| Formula | Case | Functional | Remark | Thermodynamic transition level ε(-1/-2) relative to the valence band maximum at a hydrostatic volumetric strain of -1.5% [eV] | Thermodynamic transition level ε(-1/-2) relative to the valence band maximum at a hydrostatic volumetric strain of +1.5% [eV] | CTL (-1/-2) referenced to the valence band edge, -2% in-plane biaxial strain on (001) [eV] | CTL (-1/-2) referenced to the valence band edge, +2% in-plane biaxial strain on (001) [eV] | Fermi level above E_V at which the stable charge state changes between -1 and -2, for the lowest-energy defect orientation at -1% strain under uniaxial stress along [100] [eV] | Fermi level above E_V at which the stable charge state changes between -1 and -2, for the lowest-energy defect orientation at +1% strain under uniaxial stress along [100] [eV] |
|---|---|---|---|---|---|---|---|---|---|
| wurtzite GaN | Na substitutional on Ga, lowest-energy configuration for each charge state | HSE06 | not checked against measurements | 1.302 | 1.297 | 1.284 | 1.182 | 1.268 | 1.281 |